Simulation summary

| compound | symmetry | system | method | remark | result | measured |
|---|---|---|---|---|---|---|
| Sr6AsP2At3 | C2/m, monoclinic | - | PET-MAD-S 1.6 (machine-learned potential) | - | G_H 14.49 GPa; polycrystalline Young's modulus (Hill) 36.62 GPa; highest phonon frequency at q = 0 for the cell used in the calculation 235.8 cm⁻¹; energy relative to the composition-weighted average of Sr2PAt and Sr2AsAt in their R-3m forms 0.448 meV/atom; ν_VRH 0.264; longitudinal wave velocity of the polycrystalline aggregate 3.065 km s⁻¹ | - |
| GeSi6C6Sn | Cm, monoclinic | neutral vacancy on the Si sublattice (site 2 of 6), 28-atom cell | r2SCAN | - | density of states within about 0.4 eV of the Fermi energy 0.030 states/eV per atom | - |
| YSc3Al2N6 | C2/m, monoclinic | neutral vacancy on the N sublattice (next to 3 Al, 2 Sc and 1 Y), 36-atom cell | HSE06 | - | calculated widest band gap in the vicinity of the Fermi level 0.619 eV; calculated HOMO-LUMO gap 0.000 eV | - |
| Pb4CdSTe4 | C2/m, monoclinic | neutral vacancy on the Pb sublattice (next to 6 Te), 30-atom cell | revPBE0 | doubtful: the moment doesn't fit the electron count, so bands are partly filled on this k-mesh | calculated widest band gap in the vicinity of the Fermi level 1.114 eV; calculated HOMO-LUMO gap 0.000 eV; total spin moment m_s of the cell 1.5 Bohr magnetons; maximum site-projected spin moment 0.162 Bohr magnetons | - |
| Y2CS | P6_3/mmc, hexagonal | (11-20) surface, 7.3 Å film | r2SCAN | - | calculated energy gap 1.18 eV | - |
| Ti6CSb | R-3, rhombohedral | Sn incorporated on the Sb sublattice, 1 in 4 | PBEsol | - | density of states within about 0.4 eV of the Fermi energy 0.885 states/eV per atom | - |
| Sr2Mg4Sn3Bi | P-4m2 | neutral Mg vacancy (site 2 of 3), 30-atom cell, from the pure elements | PBEsol | - | energy of formation 1.52 eV | - |
| ZrNbMn2 | Fm-3m | (110) surface, 8.7 Å film | MS-PBEl | - | density of states within about 0.2 eV of the Fermi energy 0.960 states/eV per atom; spin polarisation in the vicinity of the Fermi level -19.27 %; maximum site-projected spin moment 3.246 Bohr magnetons | - |
| Au2Zn2In | I4/mmm, tetragonal | (100) surface, 9.2 Å film | BEEF-vdW | - | density of states within about 0.2 eV of the Fermi energy 0.363 states/eV per atom | - |
| Mg2GeO4 | Pbam, orthorhombic | neutral O self-interstitial, 28-atom cell | vdW-DF2 | - | calculated widest band gap in the vicinity of the Fermi level 3.269 eV; calculated HOMO-LUMO gap 3.269 eV | Mg2GeO4 (spinel, Fd-3m): optical gap = 5.1 eV (film, spectroscopic ellipsometry) |
| Ru5CoAl6 | Cmmm, orthorhombic | - | HSE06 | - | calculated energy gap 0.00 eV | - |
| SrPdSb | P-6m2, hexagonal | (11-20) surface, 6.8 Å film | r2SCAN | - | E_vac − E_F 3.84 eV | - |
| YCu2O4 | I4_1/a, tetragonal | Lu incorporated on the Y sublattice, 1 in 4 | PBEsol | - | substitution energy 0.23 eV | - |
| ordered InP0.5As0.5 | Pmc2_1, orthorhombic | Ga incorporated on the In sublattice (site 2 of 2), 1 in 16 | r2SCAN | - | a-axis lattice constant 4.217 Å; lattice parameter b 7.305 Å; c lattice constant 6.926 Å; average distance from the dopant site to its 4 nearest neighbors 2.437 Å; relative change in volume per atom -1.427 % | - |
| Mg14ZnSi | P-6m2, hexagonal | - | r2SCAN | - | a-axis lattice constant 6.222 Å; c lattice constant 10.06 Å | - |
| SrZn3 | C2/m | - | PBEsol | - | density of states within about 0.4 eV of the Fermi energy 0.480 states/eV per atom | - |
| HfO2 | Pmn2_1, orthorhombic | (100) surface, 3.4 Å film | HSE06 | - | ionisation energy 8.26 eV | - |
| AlGeS3 | P-31m, trigonal | - | r2SCAN+D3(BJ) | - | average volume per atom 20.1 Å³/atom | - |
| Hf3ZrTi2N6 | P1, triclinic | neutral vacancy on the N sublattice (next to 2 Hf, 2 Ti and 2 Zr), 36-atom cell | r2SCAN | - | density of states within about 0.4 eV of the Fermi energy 0.373 states/eV per atom | - |
| Mn2Bi3 | R-3c | - | r2SCAN | - | a-axis lattice constant 7.207 Å; c lattice constant 17.71 Å; density 9.214 g cm⁻³; ⟨d_NN⟩ 2.798 Å; shortest interatomic distance 2.798 Å | - |
| ordered Cd0.875Zn0.125S | Amm2, orthorhombic | Ga incorporated on the Cd sublattice (site 2 of 5), 1 in 14 | r2SCAN | - | substitution energy 1.02 eV | - |
| BaCaAg2As2 | P-3m1, trigonal | Zn incorporated on the Ag sublattice, 25% Zn | vdW-DF2 | - | calculated HOMO-LUMO gap 0.000 eV | - |
| Sr2ZnNBi | P2_1/m, monoclinic | (010) surface, 8.4 Å film | r2SCAN+D3(BJ)-ATM | - | calculated direct band gap 0.982 eV | - |
| Zr2ZnAl | I4/mmm, tetragonal | (100) surface, 6.4 Å film | LDA | - | calculated energy gap 0.00 eV | - |